Simulation summary

BaMg4Ge3 (P4/mmm), structure optimized with r2SCAN by LAK (remark: its Fermi surface is small, so slight doping could change this greatly) -> G/A (ballistic) across (001) 0.0151 ×10¹⁵ S/m², G/A (ballistic) across (100) 0.0192 ×10¹⁵ S/m², G/A (ballistic) across (110) 0.0210 ×10¹⁵ S/m², G/A (ballistic) across (101) 0.0193 ×10¹⁵ S/m², G/A (ballistic) across (111) 0.0205 ×10¹⁵ S/m²
asymmetric 48.9° grain boundary (1 -4 0)/(-10 -2 7) (Σ51) in fcc Cu by PBEsol + Landauer transport (remark: the same calculation in r2SCAN missed its lab check) -> RA product 0.195 fΩ m², electron reflection coefficient R (mean), (1 -4 0) side incidence 17.6 %, electron reflection coefficient R (mean), (-10 -2 7) side incidence 19.1 %, specific Landauer conductance (per unit area) 0.9392 ×10¹⁵ S/m²
pristine Ru(0001) surface, reaction W(CO)6 → W(CO)5* + CO* (dissociative adsorption), 1.01 nm² surface cell by transition-state theory on RPBE//r²SCAN+rVV10 (remark: r2SCAN+rVV10 missed its lab check on barriers; a lower path may exist) -> log₁₀ of the first-order rate constant for crossing the barrier from an intermediate, in s⁻¹, at 100 °C 9.0, log₁₀ of the first-order rate constant for crossing the barrier from an intermediate, in s⁻¹, at 200 °C 9.8, log₁₀ of the first-order rate constant for crossing the barrier from an intermediate, in s⁻¹, at 300 °C 10.3, log₁₀ of the first-order rate constant for crossing the barrier from an intermediate, in s⁻¹, at 400 °C 10.6
N3≡Si• dangling bond near the Si3N4/GaN polar-face interfaces, 1.0 Å into the amorphous Si3N4 from interface 2, the N face, (000-1), of GaN against Si3N4, total charge 0, reaction: Si-H + H2O → Si-OH + H2 by r²SCAN + harmonic transition-state theory (remark: one path at one site in one model; only H's modes are counted; no tunnelling; not checked against measurements) -> hydrogen-to-deuterium isotope effect on the forward reaction rate at 125 °C 4.8, hydrogen-to-deuterium isotope effect on the forward reaction rate at 400 °C 2.7, factor by which the reverse reaction is faster with hydrogen than with deuterium at 125 °C 2.3, factor by which the reverse reaction is faster with hydrogen than with deuterium at 400 °C 2.1
reaction of H3O⁺(aq) with the Al2O3 model cluster AlF2(H2O)-OAl(OH)2(H2O) that hydrolyzes the Al–O bond, hydrolysis reaction, 3 additional explicit waters, etchant concentration 1 mol/L by ωB97M-V/SMD//B3LYP-D4 (remark: this method missed its lab check; the metal has fewer neighbors than in many solids, so may react far more easily than its film; the metal may hold too few waters; ωB97M-V's barriers on metals are below measured ones; forms with a further bridge, which can be much lower, were left out) -> ΔG‡ component at 25 °C from the electronic energy in vacuum 98.1 kJ/mol, continuum solvation contribution to ΔG‡ at 25 °C -49.9 kJ/mol, ZPE contribution to ΔG‡ at 25 °C 0.6 kJ/mol, thermal enthalpy term ΔH‡_therm of the Gibbs energy of activation at 25 °C -3.7 kJ/mol, entropic contribution (−TΔS‡) to the Gibbs free energy of activation at 25 °C 7.9 kJ/mol
cubic strontium titanate (Pm-3m), Zr_Sr defect by HSE06 + a hydrogenic model with r²SCAN's band mass (remark: less sure for a partly filled d or f shell; the host's gap is unsure) -> charge-state transition level (2+/+) referenced to the VBM 3.33 eV, charge-state transition level (2+/+) under the CBM 0.00 eV, charge-state transition level (+/0) referenced to the VBM 3.33 eV, charge-state transition level (+/0) under the CBM 0.00 eV
monoclinic hafnium oxide (P21/c), C_i defect, charge +1, spin 1/2, about C1 symmetry, nucleus: Hf with 7 O at 2.03 to 2.22 Å, 3.0 Å from the atom with the most spin by PBEsol on HSE06 geometries (remark: the isotropic part lacks core polarization) -> isotropic component of the ¹⁷⁷Hf hyperfine tensor 38.1 MHz, axial part (A∥ − A_iso)/2 of the ¹⁷⁷Hf hyperfine tensor 2.35 MHz
bimolecular surface reaction of RhCl(CO)2 and BH2 adsorbates to Rh(CO)2 and BH2Cl adsorbates on the (111) face of rhodium by r²SCAN+rVV10//rev-vdW-DF2 (remark: the same calculation in rev-vdW-DF2 missed its lab check; the slab's lower magnetic state isn't used) -> ETS − EIS, with the reactants adsorbed separately as the initial state 0.70 eV
clean TiN(100) surface, MoO2Cl2 adsorbed on a full inhibitor layer of ethanol (bound by EtOH → C2H5O* + ½ H2; 6.7 per nm²), 1.78 nm² supercell by transition-state theory on r²SCAN+rVV10 (remark: not checked against measurements; its electronic state is in doubt; the adsorbed precursor is ionized, so this holds only at about one per cell; with estimated vibrations) -> Arrhenius Ea for molecular desorption at 400 °C 0.52 eV, lg(A/s⁻¹) for desorption of the undissociated molecule, T = 400 °C 16.4, lg(k_des/s⁻¹), molecular desorption, T = 250 °C 11.3, lg(k_des/s⁻¹), molecular desorption, T = 400 °C 12.5, lg(k_des/s⁻¹), molecular desorption, T = 550 °C 13.2
amorphous MoO3 with 4.1 × 10¹⁴ OH/cm² (model of Mo native oxide), HfCl4 adsorbed on a full inhibitor layer of butanethiol (bound by BuSH + OH* → C4H9S* + H2O; 4.1 per nm²), less one molecule per cell,, 1.46 nm² supercell by r²SCAN+rVV10 (remark: one patch of a glass that a learned potential made) -> minimum Cl(molecule)–H(surface) distance 1.98 angstrom, shortest distance from the molecule's Hf to an inhibitor's S 2.92 angstrom, minimum Hf(molecule)–O(surface) distance 2.14 angstrom, precursor Hf height above the top non-hydrogen atom of the undisturbed layer -2.9 angstrom, net Bader charge of the adsorbed molecule -0.09 e
amorphous InGaZnO4 (cooled at 3 K/ps), O atom (bonded to 1 In, 1 Ga and 1 Zn; 3.20 Å from the defect) at interstitial H (charge -1; as H on metal; nearest metals In at 1.7 Å, Zn at 2.5 Å, Ga at 2.7 Å, Ga at 2.7 Å and Ga at 3.6 Å) by r2SCAN meta-GGA (remark: not checked against measurements; a learned potential made the glass; usually not the lowest form at this charge; includes a lasting rearrangement of the glass; without the cell's charged background, about 0.2 eV higher per unit of positive charge; with the core hole its sign may differ) -> initial-state O 1s core-level binding energy shift relative to the O average in the defect-free film -0.50 eV, initial-state contribution to the O 1s binding energy shift, referenced to the same atom with no defect present -0.23 eV
reaction Ti(CH3)(Cp)* → Ti(CH3)* + (Cp)* on Si-terminated C49-TiSi2(021) (axes a < c < b) by harmonic transition-state theory on RPBE//rev-vdW-DF2 (remark: a much lower path may exist; DFT didn't follow the whole path) -> log10 of the forward rate coefficient in s⁻¹ at 200 °C -1.8, log10 of the forward rate coefficient in s⁻¹ at 300 °C 1.0, log10 of the forward rate coefficient in s⁻¹ at 400 °C 2.9, log10 of the reverse reaction rate per site in s⁻¹ at unit coverages and 300 °C 9.7